Within r²SCAN, Zr3TaC4 in Cmmm, no. 65 is found to have a stiffness matrix element C11 of 513 GPa, a stiffness matrix element C12 of 116 GPa, a stiffness matrix element C13 of 140 GPa, a stiffness matrix element C22 of 547 GPa, a stiffness matrix element C23 of 115 GPa and a stiffness matrix element C33 of 512 GPa.

Within r2SCAN+rVV10 shifted to the HSE06 gap, SrPtBr4 in I-4m2, no. 119 is found to have a calculated absorption edge offset above E_g of 0.73 eV, a direct-transition absorption onset at α = 10 × 10⁴ cm⁻¹ of 4.77 eV, an absorption coefficient at 589 nm from direct transitions of 0.00 per μm and a maximum theoretical PV efficiency for a 0.5-micrometer-thick absorber (direct absorption only) of 2.5 %.

ScNiPtIn in F-43m, no. 216 was studied in r²SCAN, where its stiffness matrix element C11 equals 172 GPa, its stiffness matrix element C12 equals 131 GPa and its stiffness matrix element C44 equals 76.1 GPa.

KCdMnBr5 in C2/c, no. 15 was studied in r2SCAN+U+rVV10, where its formation energy equals -1.32 eV atom⁻¹.

Within r²SCAN, Mg5Ni9P7 in P-6, no. 174 is found to have a formation energy of -0.64 eV atom⁻¹.

Within HSE, Rb2Ag2ZrSe3S in P1 is found to have a calculated direct gap E_g^dir of 3.01 eV and a calculated band-gap energy (incl. SOC) of 2.65 eV.

La3Co3Ag in P63/m, no. 176 was studied in r²SCAN, where its calculated VBM–CBM gap equals 0.00 eV.

Within r²SCAN, La6MgGa2 in Immm, no. 71 is found to have a partial DOS of La 5d states at E_F per eV and La atom of 1.07, a partial DOS of La 4f states at E_F per eV and La atom of 0.10, a partial DOS of Ga 4s states at E_F per eV and Ga atom of 0.029 and a partial DOS of Ga 4p states at E_F per eV and Ga atom of 0.64.

Within r2SCAN+rVV10, K2MnPo2 in Ibam is found to have a hole eff. mass (c direction) of 1.8 mₑ, an effective mass of holes in the a direction of 9.2 mₑ and an effective hole mass parallel to b of 11 mₑ.

AuSnGeAs in R3m, no. 160 was studied in r2SCAN+rVV10, where its formation energy equals 0.03 eV atom⁻¹.

Within r²SCAN, CaIn2HfO6 in R3, no. 146 is found to have a formation energy of -2.69 eV atom⁻¹.

Within r2SCAN+rVV10 shifted to the HSE06 gap, KNa2HfCl8 in P2/m, no. 10 is found to have an index of refraction along a at a wavelength of 589 nm of 0.97, a real part of the refractive index for E ∥ c at 589 nm of 1.70 and a b-axis refractive index at 589 nm of 1.71.

Within r2SCAN+U, Na2CdNiCl6 in R3 is found to have an in-plane (ab) electron effective mass of 4.2 mₑ and an electron mass parallel to the c-axis of 43 mₑ.

Ta3V8Sn in P3m1, no. 156 was studied in r²SCAN, where its bare conduction-electron plasma energy E_p equals 2.47 eV, its minimum principal-axis bare plasma energy ħω_p,min equals 1.51 eV, its lowest plasmon excitation energy equals 19.84 eV, its solar energy absorption of an opaque layer equals 38 %, its visible light transmittance of a 10 nm film equals 16 % and its hyperbolic bandwidth equals 0.00 eV.

Within r2SCAN+rVV10, UICl2 in Cmcm, no. 63 is found to have an electron band mass of 1.30 mₑ.

Within r2SCAN+rVV10, C13H12F3NO2 in P21, no. 4 is found to have a formation energy of -0.39 eV atom⁻¹.